Simulation summary

Crystal, System, Theory, Remark, Highest temperature of the ALD window (scanned from 50 to 400 °C) [°C]
"thermal ALD of Ir on Ir(111) from Ir(MeCp)(chd), then O2", "doses: 10 Pa for 2 s then 100 Pa for 10 s, with 5 s purges, chd: 1,3-cyclohexadiene", a mean-field microkinetic model on rev-vdW-DF2 (worse than guessing on published processes), "this model missed its lab check; the model has no sink for the precursor's carbon, so any that stays limits growth; no sign that the precursor is stable; rests on which adsorbates are assumed to crowd each other; the precursor may go on decomposing, so the real window may end far lower; the film may be impure; near this end, the outcome rests on a by-product's vapour pressure, which is very unsure", 350